First-principles data

[r2SCAN+rVV10] bare monoclinic HfO2(-111), surface Hf atom (bonded to 6 O, and to Cl of the adsorbate; 1.3 Å below the adsorbate-free surface's top heavy atom; one of 2 alike) beside reacted Cl2 (split into Cl (on O) and Cl (on Hf)), coverage 0.76 per nm² (remark: other products may be lower): Hf-O bond length (min) = 2.04 angstrom, length of the longest hafnium–oxygen bond = 2.21 angstrom, surface–adsorbate Hf–Cl bond length = 2.55 angstrom